formula & case & theory & remark & log10 of the rate of crossing the barrier in s⁻¹ (from the gas at 1 Torr, per free site, 400 °C) & log10 of the rate of crossing the barrier in s⁻¹ (from the gas at 1 Torr, per free site, 600 °C) & log10 of the rate of crossing the barrier in s⁻¹ (from the gas at 1 Torr, per free site, 800 °C) & log10 of the rate of crossing the barrier in s⁻¹ (from the gas at 1 Torr, per free site, 1000 °C) & log10 of the rate constant of crossing the barrier in s⁻¹ (from the adsorbed state, 400 °C) & log10 of the rate constant of crossing the barrier in s⁻¹ (from the adsorbed state, 600 °C) \\
\hline
clean Si(001)-2×1 & reaction SiF4(g) → SiF3* + F* (dissociative adsorption; the two halves go to the two atoms of one dimer) at whichever two nearby dimer atoms give the lowest path (bare Si and bare Si), 2.36 nm² cell & transition-state theory on HSE06-D3(BJ)//r2SCAN+rVV10 & r2SCAN+rVV10 missed its lab check on barriers & 0.9 & 1.3 & 1.5 & 1.7 & 8.1 & 8.9 \\